First-principles data

ZrGeSi<sub>2</sub>O<sub>8</sub> (C2), biaxially strained by -3% in the (100) plane / DFT (PBEsol) / m<sub>e</sub>*: 0.66 m0
B<sub>2</sub>NP (P3m1) / DFT (PBE) / K<sub>0</sub>: 206 GPa
KFe2BiAs (I4mm), +0.75% biaxial strain in the (100) plane / WC / net spin moment: 0.81 Bohr magnetons per atom
ZrN (P6<sub>3</sub>/mmc), +3% biaxial strain parallel to (0001), zero out-of-plane strain / PET-MAD-S 1.6 (machine-learned potential) / strain energy: 36.15 meV/atom / average in-plane normal stress (+ tensile, − compressive): 14.77 GPa